First-principles data

When S substituting for B in AlB2-type NbB2 (space group P6/mmm) (1 in 16) is calculated with vdW-DF3-opt2, the density of states N(E) averaged over approximately EF ± 0.4 eV is 0.421 states/eV per atom. When Se substituting for S (site 1 of 2) in Sc4SiS3 (space group I4/mmm) (1 in 12) is calculated with DFT (LDA) (remark: doubtful: it includes the strain energy of another functional's geometry), the substitution energy is 0.89 eV. We ran DFT (r2SCAN) on a (11-20)-oriented MgGa surface (space group P-6m2) (t_film = 4.7 Å) and found that its specific surface energy is 0.66 J/m^2. We ran hybrid DFT (HSE06) on a (111)-oriented WMo surface (space group Fd-3m) (t_film = 14.5 Å) (remark: doubtful: it includes the strain energy of another functional's geometry) and found that its specific surface energy is 3.87 J/m^2.